First-principles data

formula & symmetry & case & method & surface formation energy [J/m2] & experimental value \\
\hline
beta-Ta & #136 & (201) surface & r2SCAN meta-GGA & 2.83 & Ta (bcc, Im-3m): mean surface energy = 2.8 J/m² \\
Y-Mg-Ga compound YMgGa & #189 & (0001) surface & r²SCAN+rVV10 & 1.56 & - \\
BaCa2MgSi2O8 & P-3 & (11-20) surface & r2SCAN meta-GGA & 1.13 & - \\
Mn2In2Ge & P-3m1 & (310) surface & r2SCAN meta-GGA & 0.81 & - \\
sodium yttrium iridium oxide (NaYIrO₄) & #38 & (001) surface & r2SCAN meta-GGA & 0.97 & - \\
Co4Pt & P21/m & (21-1) surface & r²SCAN+rVV10 & 2.67 & - \\
cadmium tin bismuth arsenide (CdSnBiAs) & #160 & (112̄3) surface & RPBE & 0.07 & - \\
barium lead titanium oxide (BaPb₇Ti₁₂O₃₂) & #8 & (112) surface & r²SCAN+rVV10 & 0.77 & - \\
NdVO3 & P21/m & (010) surface & r²SCAN+U & 1.48 & - \\
silver zinc aluminum telluride (AgZn₂AlTe₄) & #121 & (102) surface & r²SCAN+rVV10 & 0.45 & - \\
Ga₂₇As₂₆N & #1 & (012) surface & r2SCAN meta-GGA & 0.91 & - \\
NaAl5Ti2O12 & Pbam & (010) surface & r2SCAN meta-GGA & 1.21 & - \\
tin telluride (SnTe₅) & #5 & (110) surface & r2SCAN meta-GGA & 0.15 & - \\
ordered Sn₀.₁₂₅Ge₀.₈₇₅ & #215 & (100) surface & r2SCAN meta-GGA & 0.99 & - \\
strontium indium ruthenium oxide (Sr₂InRuO₆) & #14 & (012) surface & r2SCAN meta-GGA & 1.47 & - \\
La-Rh-Au compound La₆Rh₃Au & #38 & (001) surface & r2SCAN meta-GGA & 0.70 & - \\